DFT results

* IrSe$_4$Sn (C2/m, no. 12): r2SCAN+rVV10 bare plasma frequency ω$_{pl}$ 2.27 eV, rms Fermi velocity ⟨v_F²⟩^(1/2) 2.70 ×10⁵ m/s, ρ$_0$ × λ 29.2 ×10⁻¹⁶ Ω m², lowest free-carrier plasma energy 1.61 eV, plasma frequency along the direction where it is highest 3.12 eV, ρλ product along the best axis 16.4 ×10⁻¹⁶ Ω m²
* TaV3C2As2 (P3m1): r2SCAN bare plasma frequency ω$_{pl}$ 4.03 eV, rms Fermi velocity ⟨v_F²⟩^(1/2) 4.00 ×10⁵ m/s, ρ$_0$ × λ 12.7 ×10⁻¹⁶ Ω m², lowest free-carrier plasma energy 3.84 eV, plasma frequency along the direction where it is highest 4.37 eV, ρλ product along the best axis 11.1 ×10⁻¹⁶ Ω m²
* LiCm2IrO6 (P21/c): r2SCAN bare plasma frequency ω$_{pl}$ 0.52 eV, rms Fermi velocity ⟨v_F²⟩^(1/2) 0.98 ×10⁵ m/s, ρ$_0$ × λ 202 ×10⁻¹⁶ Ω m², lowest free-carrier plasma energy 0.33 eV, plasma frequency along the direction where it is highest 0.63 eV, ρλ product along the best axis 158 ×10⁻¹⁶ Ω m²
* BaMg$_5$Si$_3$ (Cmcm, no. 63): r2SCAN bare plasma frequency ω$_{pl}$ 0.38 eV, rms Fermi velocity ⟨v_F²⟩^(1/2) 2.36 ×10⁵ m/s, ρ$_0$ × λ 853 ×10⁻¹⁶ Ω m², lowest free-carrier plasma energy 0.29 eV, plasma frequency along the direction where it is highest 0.49 eV, ρλ product along the best axis 585 ×10⁻¹⁶ Ω m²